Simulation summary

Crystal; Space group; Functional; Result
L12 Pt₃Ag; -; r²SCAN; "DOS near EF (about ±0.2 eV) 0.855 states/eV per atom; ħω_p (directional average) 6.536 eV; direction-averaged ρλ 7.023 10⁻¹⁶ Ω m²"
trigonal WRu₅N₃; P3m1; HSE06; DOS near EF (about ±0.2 eV) 0.658 states/eV per atom